Computed values

- Dy1 Pd1 Sn1 (Pnma), (2 0 1) surface plane: r²SCAN workfunction 3.65 eV
- Co1 Fe6 Si1 (P4/mmm), (1 1 2) surface plane: r²SCAN workfunction 4.81 eV